First-principles data

Calculations on H2 adsorbed on Ru(0001) precovered with 1.3 (Cp) per nm² (1.59 nm² cell) with rev-vdW-DF2 (remark: this method missed its lab check on clean surfaces; it may split as it lands; the clean surface's cell may differ in width) yield a shift in adsorption energy vs. the clean surface (positive if weaker) of 0.04 eV.
With optB88-vdW//rev-vdW-DF2, we obtain for CH3OH adsorbed on Ir(111) precovered with 1.9 (EtCp) per nm² (1.61 nm² cell) (remark: the same calculation in rev-vdW-DF2 missed its lab check on clean surfaces; the clean surface's cell may differ in width; it binds differently on the clean surface) a shift in adsorption energy vs. the clean surface (positive if weaker) of 0.06 eV.
Calculations on MoO(C6H6) adsorbed on Mo(110) precovered with 10.7 O per nm² (1.12 nm² cell) with rev-vdW-DF2 (remark: this method missed its lab check on clean surfaces; the layer rearranges into a higher form than its reference, and a lower one may exist; the layer has a lower arrangement that the search missed; it binds differently on the clean surface) yield a shift in adsorption energy vs. the clean surface (positive if weaker) of 1.15 eV.